Calculated properties

rhombohedral BaPt2CuGa4 (space group R-3m, No. 166), neutral O at an interstitial site (O_i), 32-site supercell by HSE06 → near-Fermi-level density of states (DOS, window half-width ≈ 0.4 eV) 0.321 states/eV per atom
HCoO2 (space group R-3m) by HSE06 → computed band gap Eg 4.01 eV
orthorhombic VCr2AlB4 (space group Pmmm, No. 47), neutral N at an interstitial site (N_i), 32-site supercell by BLYP → near-Fermi-level density of states (DOS, window half-width ≈ 0.4 eV) 0.371 states/eV per atom
tetragonal RuCuZn2 (space group P4/mmm, No. 123), neutral missing Zn atom (v_Zn), 32-atom cell, μi = μi(pure element) by PBEsol → defect formation energy 2.43 eV
triclinic BaPdI4O12 (space group P1, No. 1), F substituting for O (F_O) (site 4 of 12), x_F = 8.33% by LDA → total magnetization of the cell 1 μB, largest on-site spin moment 0.336 μB
anorpiment (As2S3), Zn substituting for As (Zn_As) (site 1 of 4), sublattice concentration 1/16 by r²SCAN+D3(BJ) → substitutional energy 0.42 eV
Sb2Se2Te (space group R-3m), W substituting for Sb, 1 in 14 by r²SCAN+rVV10 → substitutional energy 1.12 eV
orthorhombic MnPt2Cu5 (space group Pbam, No. 55), neutral missing Mn atom (v_Mn), 32-atom cell, μi = μi(pure element) by r²SCAN → defect formation energy 2.14 eV